Simulation summary

Calculations on the initial uptake of bis(ethylcyclopentadienyl)ruthenium after the inhibitor acetylacetone (enol) (100 Pa; a full layer wherever it stays) on bare (100)-oriented TiN relative to amorphous Si$_3$N$_4$ with surface group densities of 4.3 nm⁻² for NH$_2$ and 4.3 nm⁻² for NH (at 10 Pa precursor) with transition-state theory on r2SCAN+rVV10 (no better than guessing on published processes) (remark: this method missed its lab check on sticking probabilities; first steps on ideal surfaces, not a film's selectivity; one patch of a glass that a learned potential made; the slab has a lower form; this approach missed its lab check on selectivity; uptake on Si3N4 is rough; uptake on TiN(100) is rough) yield a log₁₀ of the uptake-rate ratio of TiN(100) to Si$_3$N$_4$ at 150 °C of -67.1, a log₁₀ of the uptake-rate ratio of TiN(100) to Si$_3$N$_4$ at 250 °C of -54.2 and a log₁₀ of the uptake-rate ratio of TiN(100) to Si$_3$N$_4$ at 350 °C of -45.4.